Calculated properties

* reactant complex of the gas-phase ligand exchange NbCp(CO)4 + AlCl3 → NbCl(CO)4 + AlCpCl2, multiplicity: singlet: ωB97X-D3(BJ) d(Al–C) for the bond formed by the reaction 4.23 angstrom, Al-C Mayer bond order (bond formed by the reaction) 0.00
* gas-phase protolysis Al(CH<sub>3</sub>CH(CH<sub>3</sub>)O)(CH<sub>3</sub>)<sub>2</sub> + CH<sub>3</sub>OH → Al(CH<sub>3</sub>CH(CH<sub>3</sub>)O)(CH<sub>3</sub>O)(CH<sub>3</sub>) + CH<sub>4</sub>: ωB97X-D3(BJ) length of the reacting Al–C bond in the first reactant 1.95 angstrom, Al–C Mayer bond order in the first reactant (reacting bond) 1.08, q<sub>Hirshfeld</sub>(Al) in the first reactant 0.61 e, length of the reacting H–O bond in the second reactant 0.96 angstrom, Mayer bond order of the second reactant's reacting hydrogen–oxygen bond 0.98
* vapor-phase ligand metathesis of AlH<sub>2</sub>(C<sub>2</sub>H<sub>5</sub>) with BH<sub>3</sub> giving AlH<sub>3</sub> and BH<sub>2</sub>CH<sub>2</sub>CH<sub>3</sub>: ωB97X-D3(BJ) length of the reacting Al–C bond in the first reactant 1.95 angstrom, Al–C Mayer bond order in the first reactant (reacting bond) 1.03, q<sub>Hirshfeld</sub>(Al) in the first reactant 0.51 e, length of the reacting B–H bond in the second reactant 1.20 angstrom, Mayer bond order of the second reactant's reacting boron–hydrogen bond 0.98, charge on the boron centre in the second reactant by Hirshfeld partitioning 0.18 e
* transition state for the gas-phase ligand-exchange reaction GaH<sub>2</sub>(CH<sub>3</sub>) + AlH<sub>3</sub> → GaH<sub>3</sub> + AlH<sub>2</sub>(CH<sub>3</sub>), singlet PES: ωB97X-D3(BJ) length of the developing aluminum–carbon bond 2.82 angstrom, BO_Mayer(Al–C) of the forming bond 0.15
* entrance-channel complex of the gas-phase Al(CH<sub>3</sub>)<sub>2</sub>F + HF → Al(CH<sub>3</sub>)F<sub>2</sub> + CH<sub>4</sub> protolysis, multiplicity: singlet: ωB97X-D3(BJ) Al–C distance (bond broken in the reaction) 1.94 angstrom, Mayer bond order of the Al–C bond broken in the reaction 1.08, H–F distance (bond broken in the reaction) 0.96 angstrom, Mayer bond order of the H–F bond broken in the reaction 0.83, d(Al–F) for the bond formed by the reaction 2.10 angstrom, Al-F Mayer bond order (bond formed by the reaction) 0.33